{"compound": "vitreous SiO₂", "system": "one Cl2 molecule, energetically preferred site in one glass model, centered 3.02 Å from the nearest atom of the unperturbed network, closest approach Cl–O at 2.52 Å, guest at rest", "method": "r2SCAN+rVV10", "remark": "a learned potential made the glass", "highest harmonic normal-mode frequency of the gas species with the glass network fixed [cm⁻¹]": 540, "2nd highest guest harmonic frequency in the frozen-host approximation [cm⁻¹]": 150, "harmonic vibrational frequency of the guest's 3rd highest mode with the glass atoms frozen [cm⁻¹]": 120, "guest harm. vib. freq. (4th highest, glass fixed) [cm⁻¹]": 110, "guest harm. vib. freq. (5th highest, glass fixed) [cm⁻¹]": 100, "guest harm. vib. freq. (6th highest, glass fixed) [cm⁻¹]": 80}